| Formula | Symmetry | Theory | Remark | Calculated onset energy in excess of the band gap E_g [eV] | Direct absorption edge (α = 10 μm⁻¹) [eV] | Coefficient of direct absorption for 589 nm light [per μm] | Limiting efficiency of a 0.5-micrometre-thick solar cell based on the direct absorption spectrum [%] |
|---|---|---|---|---|---|---|---|
| K2CuNbSe4 | Fddd | r²SCAN+rVV10 shifted to the HSE06 gap | - | 0.26 | 2.91 | 0.00 | 7.2 |
| Tl2TbYS4 | P2/m | r²SCAN+rVV10 shifted to the HSE06 gap | 4f levels left out | 1.21 | 3.74 | 0.00 | 1.4 |
| CuCoS2 | P21/m | r²SCAN shifted to the HSE06 gap | - | 0.78 | 2.18 | 3.3 | 12.0 |
| AgHg2InBr4 | P1 | r²SCAN+rVV10 shifted to the HSE06 gap | - | 0.04 | 2.23 | 8.8 | 30.2 |
| Li2PbRuCl8 | P-1 | r²SCAN+rVV10 shifted to the HSE06 gap | - | 0.13 | 1.58 | 10 | 27.7 |
| RbMg4Bi2Sb | P4/mmm | r²SCAN+rVV10 shifted to the HSE06 gap | - | 0.22 | 2.41 | 3.9 | 25.1 |
| Li2EuGeS4 | I-42m | r²SCAN shifted to the HSE06 gap | - | 0.10 | 3.01 | 0.00 | 16.2 |
| LiRaP | Pnma | r²SCAN+rVV10 shifted to the HSE06 gap | - | 0.28 | 2.09 | 11 | 22.0 |
| niobium sesquioxide | R-3 | r²SCAN shifted to the HSE06 gap | - | 0.13 | 0.77 | 22 | 13.2 |
| Sr2Ag2IrO6 | C2/m | r²SCAN shifted to the HSE06 gap | - | 0.38 | 1.83 | 6.7 | 24.1 |
| K2MoBr5Cl | C2 | r²SCAN+U+rVV10 shifted to the HSE06 gap | - | 0.12 | 3.81 | 7.0 | 29.0 |
| Cs2NaBi | P6_3/mmc | r²SCAN+rVV10 shifted to the HSE06 gap | - | 0.31 | 1.68 | 33 | 15.5 |
| Pb(SH)Br | C2/m | r²SCAN shifted to the HSE06 gap+SOC | - | 0.23 | 3.37 | 0.00 | 6.8 |
| Np2NCl3 | C2/m | r²SCAN shifted to the HSE06 gap | - | 0.29 | 2.03 | 13 | 22.8 |
| HfTi2Pd4Sb4 | I-42m | r²SCAN shifted to the HSE06 gap | - | 0.55 | 1.73 | 50 | 17.9 |
| CaZn2Sb2 | P-3m1 | r²SCAN+rVV10 shifted to the HSE06 gap | - | 0.59 | 2.15 | 8.5 | 10.8 |